[r²SCAN+rVV10] F-covered amorphous SiO2 (4.1 F atoms/nm²), ligand transfer F* + HI → I* + HF, which hands I to a top Si atom (originally bonded to 3 O and 1 F), lateral cell area of 1.45 nm² (remark: one patch of a glass that a learned potential made; the surface is metastable, as it has a lower form): iodine-silicon distance in the transition-state geometry, for the bond that forms = 2.83 Å, hydrogen-fluorine distance in the transition-state geometry, for the bond that forms = 1.06 Å, r(H-I) at the TS, bond broken = 2.00 Å, r(F-Si) at the TS, bond broken = 1.86 Å, lower bound on ν‡, the imaginary frequency at the saddle point = 211 cm⁻¹